a-In-Zn-O (cation ratio In:Zn = 2:1), In atom (bonded to 5 O at 2.12 to 2.25 Å), pristine, quenched model 4 by r²SCAN (remark: such values missed their lab check, which had only other elements; a learned potential made the glass) → ¹¹⁵In C_Q 191 MHz, quadrupolar asymmetry 0.32
CuInP2S6-type monolayer of CuGaP2S6 in its polar form, the polar form is taken with its dipole pointing up, in an applied vertical field D/ε0, positive upward, atoms held fixed, steps are vacuum above minus below, without the applied field's own drop by r²SCAN+rVV10 (remark: not checked against measurements) → step in electrostatic potential at an applied E-field of -2 V nm⁻¹ -534.8 mV, step in electrostatic potential at an applied E-field of -1 V nm⁻¹ -31.2 mV, step in electrostatic potential at an applied E-field of -0.4 V nm⁻¹ 270.9 mV, step in electrostatic potential at an applied E-field of 0 V nm⁻¹ 472.3 mV, step in electrostatic potential at an applied E-field of 0.4 V nm⁻¹ 673.6 mV, step in electrostatic potential at an applied E-field of 1 V nm⁻¹ 975.6 mV
HfO2 in the orthorhombic Pbcn structure with 6.25% Si and 6.25% Ti substitution on the cation sublattice, zero external stress, random alloy modelled by one Hf28Si2Ti2O64 SQS by r²SCAN (remark: not checked against measurements) → minimum pseudocubic lattice parameter 4.851 Å, middle pseudocubic lattice parameter 5.143 Å, longest cell edge in the pseudocubic setting 5.649 Å
alumina [R-3c, rhombohedral], decohesion at a (01-12) layer of scandium atoms substituting for aluminum, corundum-type structure, 2.05 Sc per nm² or 1 per 2 primitive cells of the plane, neutral cell, cut between atomic planes 1.35 Å apart, with O outermost on both sides by HSE06 on r²SCAN geometries (remark: not checked against measurements; may depend on the slab's thickness) → E_seg per Sc atom (bulk → relaxed cleavage surface, negative values weaken cohesion) -0.93 eV, relative change in relaxed work of separation with respect to the pure crystal -8.4 %, relaxed cleavage energy (sum over both faces) 3.33 J/m²
bare RuAl(110), ordered monolayer of the carboxylic acid C5H10O2 (R-COOH → RCOO* + ½ H2, R = butyl), 3.19 molecules per nm², 2 per cell by rev-vdW-DF2 (remark: this kind of calculation missed its lab check; r2SCAN+rVV10's magnetism here may be an artefact) → SAM thickness (uncoated surface's top atom to molecules' top atom, H atoms excluded) 5.0 Å
the gas-phase dissociative ionization e⁻ + GeF(hmds) → Ge(hmds) + F⁺ + 2 e⁻, hmds: bis(trimethylsilyl)amido by r²SCAN-D4//ωB97X-D3(BJ) (remark: not checked against measurements) → thermochemical onset at 0 K 23.06 eV
reaction Ru(C2H5)Cp(CO)2* → Ru(CH3CH)Cp(CO)2* + H* on Ru(0001) precovered with 10.1 O per nm², cell cross-section 1.59 nm^2 by rev-vdW-DF2 (remark: this method missed its lab check on clean surfaces' barriers; the barrier may be too high, as the path starts above the reactants' lowest state; any barrier to entering the layer is left out) → apparent activation barrier, referenced to the gas-phase reactant 0.02 eV
clean (001) face of TiSi2 in the C54 structure, O atom (bonded to S, and to Si and Ti of the surface) of intact adsorbed SO2, adsorption density 0.64 nm⁻² by r²SCAN ΔSCF on r²SCAN+rVV10 geometries (remark: not checked against measurements; the thin slab distorts; the surface is metastable, as it has a lower form; at best metastable, as a reacted form is lower) → O 1s binding energy shift relative to O bonded to S in gas-phase SO2 (work function of the adsorbate-free surface added) -4.07 eV, O 1s BE shift, initial-state part (adsorbate-free surface WF added, reference: O bonded to S in gas-phase SO2) -0.32 eV, O 1s BE shift due to final-state effects, referenced to O bound to S in SO2 vapor (WF of the adsorbate-free surface added to the BE) -3.75 eV
B-Nb2O5 [C2/c], interstitial Au, in the growth that favours it most, with chemical potentials relative to the elements of 0 eV for Au by r²SCAN with HSE06 band edges (remark: a lower state may be missing; not checked against measurements) → E_form at the VBM (q = +3) -3.40 eV, E_form at the VBM (q = +2) -1.19 eV, E_form at the VBM (q = +1) 0.30 eV, defect formation enthalpy with the Fermi energy at midgap 2.34 eV
monoclinic zirconia, Zr_i center, M_tot = 0 μ_B at q = +4, M_tot = 1 μ_B at q = +3 by HSE06 (remark: an unsure charge correction; such values missed their lab check) → luminescence band width at 0 K for capture of an electron by the defect with charge +4 0.52 eV
Ir(111) surface with a 1/4 ML (2×2) oxygen overlayer in fcc hollow sites, C atom (bonded to 3 H and Si; one of 2 alike) of intact adsorbed SiMe2Cl2, adsorption density 0.98 nm⁻² by RPBE ΔSCF on r²SCAN+rVV10 geometries (remark: its lab check passed, but had no case like this; at best metastable, as a reacted form is lower) → C 1s BE (vs. EF, one-point calibration to experiment) 284.18 eV
amorphous Ga-Zn oxide (Ga:Zn = 5:1), O atom (bonded to 3 Ga; 2.79 Å from the defect) (the higher in coupling of 2 such) at an O vacancy holding one H (charge +1; as H on metal; the missing O was bonded to 3 Ga; nearest metals Ga at 1.7 Å, Ga at 2.3 Å, Ga at 2.5 Å, Ga at 2.9 Å and Ga at 3.3 Å) by r²SCAN (remark: such values missed their lab check; a learned potential made the glass) → ¹⁷O C_Q 6.13 MHz, quadrupolar asymmetry 0.43
Zn on S's site in free-standing monolayer 2H-WS2 by rev-vdW-DF2 (remark: a lower bound, as the guest's own compounds aren't counted; not checked against measurements) → E_f(q = 0), W-rich, μ_Zn = μ(hcp Zn) 2.74 eV, E_f(q = 0), S-rich, μ_Zn = μ(hcp Zn) 3.98 eV
gaseous PtI2, name: platinum diiodide by binary-encounter-Bethe (BEB) theory on G0W0 levels//ωB97X-D3(BJ) (remark: not checked against measurements) → peak electron-impact TICS 17.6 Å², electron energy at the ionization cross section maximum 58 eV
substitutional La_Hf defect at the (010) 180° domain wall of Pca2_1 HfO2, with the tetragonal pattern reversed and the polar layers in register, which is locally Pbca, at -2% biaxial strain across the polar axis, charge -1, defect at (0, 0, 0) of the non-polar parent's cell, one defect per 52 Å² of wall by r²SCAN+rVV10 → shortest bond length of La at its most favourable position at the domain wall 2.21 Å, Bader charge on La at the lowest-energy domain-wall site 2.13 e, smallest La bond length, lower-energy domain 2.20 Å, Bader partial charge of the lanthanum atom in its preferred domain 2.13 e
adsorbate-free (100) surface of Si0.5Ge0.5 with p(2×2)-ordered tilted dimers, N atom (in FN; bonded to F, and to Si and Ge of the surface) of reacted NF3 (split into FN (on Ge and Si), F (on Si) and F (on Ge)), adsorption density 0.82 nm⁻² by r²SCAN on r²SCAN+rVV10 geometries (remark: one random arrangement of the alloy; other products may be lower; less sure, as electrons probably drifted into a level that the hole pulls down) → N Bader charge (core-hole state, incl. hole charge) -0.83 e, ΔN_Bader of the adsorbate (core-hole state minus ground state, overestimates charge transfer) 0.62
reaction Rh(MeCp)* + O* → Rh(cyclo[C(CH2)CHCHCHCH])* + OH* on Rh(100) by RPBE//rev-vdW-DF2 (remark: a ligand is bound by another atom than usual; an adsorbate's ring lies on the surface, and has nearly left its metal; the barrier may be far too high, as the path may not begin at the reactant's lowest pose) → E_act vs. separately adsorbed reactants 0.96 eV
ZnSe (F-43m) at a substitutional N doping level of 6.9×10²⁰ cm⁻³ (Se-site dopant fraction x = 3.12%), periodic charge-neutral doping, pristine r2SCAN lattice constants, SOC not included by HSE06 on r²SCAN geometries (remark: this method missed its lab check) → energy upshift ΔE of the fundamental absorption edge 0.117 eV, hole optical effective mass 0.695 mₑ, unscreened plasma energy ħω_p 1.17 eV
a-In-Zn-O (cation ratio In:Zn = 1:1), Zn atom (neighbours O at 1.87 and 1.91 Å; H at 1.66 Å; nearest metal Zn at 2.78 Å; 1.66 Å from the defect) at an O vacancy holding one H (charge 0; as H on metal; the missing O was bonded to 1 In and 2 Zn; nearest metals Zn at 1.8 Å, Zn at 1.9 Å, In at 2.7 Å, Zn at 3.2 Å and Zn at 3.7 Å) by LAK on r²SCAN geometries (remark: not checked against measurements; a learned potential made the glass; the isotropic part lacks core polarization; this form is never the stable one in HSE06) → ⁶⁷Zn Fermi contact coupling constant -12.2 MHz, principal value of A(⁶⁷Zn) with the smallest magnitude -4.4 MHz, ⁶⁷Zn hyperfine coupling Ayy (intermediate-magnitude principal value) -15.0 MHz, largest-magnitude principal value of the ⁶⁷Zn hyperfine tensor -17.2 MHz
a-In-Zn-O (cation ratio In:Zn = 5:1), O atom (bonded to 2 In and 1 Zn; 3.21 Å from the defect) at an O vacancy holding one H (charge +1; as H on metal; the missing O was bonded to 4 In; nearest metals In at 2.0 Å, In at 2.3 Å, In at 2.5 Å, In at 2.9 Å and Zn at 3.4 Å) by r²SCAN (remark: not checked against measurements; a learned potential made the glass; without the cell's charged background, about 0.2 eV higher per unit of positive charge; with the core hole its sign may differ) → O 1s binding energy shift in the initial-state approximation, relative to the O mean in the pristine film 0.18 eV, initial-state ΔBE(O 1s) vs. the same atom without the defect 0.30 eV
bare NiSi(010), in the setting Pnma, whose b is the shortest axis, C atom (bonded to 3 H and N; one of 6 alike) of intact adsorbed HfCp(NMe2)3, coverage 0.44 per nm² by RPBE ΔSCF on r²SCAN+rVV10 geometries (remark: its lab check passed, but had no case like this; the thin slab distorts; the surface is metastable, as it has a lower form) → C 1s BE (vs. EF, one-point calibration to experiment) 285.77 eV
amorphous In-Ga oxide (In:Ga = 1:5), H on metal at interstitial H (charge -1) by r²SCAN (remark: such values missed their lab check, which had only other elements; a learned potential made the glass; some sites include a lasting rearrangement of the glass; most sites probably have a lower form) → magnitude of the ²H quadrupole coupling constant C_Q (e²qQ/h), mean of 9 sites bonded to 1 In and 1 Ga 0.067 MHz
AlH(dmap) adsorbed on Al-terminated NiAl(100), dmap: 1-dimethylamino-2-propoxide by optB88-vdW//rev-vdW-DF2 (remark: the same calculation in rev-vdW-DF2 missed its lab check) → formation energy E_f with respect to solid aluminum and gaseous CH4, H2O, NH3 and H2 0.86 eV
aluminum nitride, Be_Al–H_i pair, charge -1, spin 1/2, about Cs symmetry, nucleus: Al with 4 N at 1.90 to 1.92 Å and 1 H at 1.94 Å, 1.94 Å from the atom with the most spin, mean of 2 alike by DD-PBE0 on HSE06 geometries (remark: this charge is never the stable one) → ²⁷Al quadrupolar coupling constant 1.40 MHz, spin density integrated over the atom's Voronoi cell 0.006 electrons